{"compound": "BaPtP", "space_group": "P21/c", "method": "r²SCAN+rVV10", "mean Bader basin volume V_Bader of Ba [Å^3]": 26.8, "mean Bader basin volume V_Bader of Pt [Å^3]": 25.2, "mean Bader basin volume V_Bader of P [Å^3]": 22.4}
{"compound": "Sr2Cu2Ga3", "space_group": "C2/m", "method": "r2SCAN", "mean Bader basin volume V_Bader of Sr [Å^3]": 21.8, "mean Bader basin volume V_Bader of Cu [Å^3]": 22.5, "mean Bader basin volume V_Bader of Ga [Å^3]": 24.7}
{"compound": "RbHgBrF2", "space_group": "P21/m", "method": "r²SCAN+rVV10", "mean Bader basin volume V_Bader of Rb [Å^3]": 26.6, "mean Bader basin volume V_Bader of Hg [Å^3]": 21.4, "mean Bader basin volume V_Bader of Br [Å^3]": 37.2, "mean Bader basin volume V_Bader of F [Å^3]": 15.2}
{"compound": "Y3TeBr7", "space_group": "Cm", "method": "r²SCAN+rVV10", "mean Bader basin volume V_Bader of Y [Å^3]": 15.1, "mean Bader basin volume V_Bader of Te [Å^3]": 48.3, "mean Bader basin volume V_Bader of Br [Å^3]": 40.4}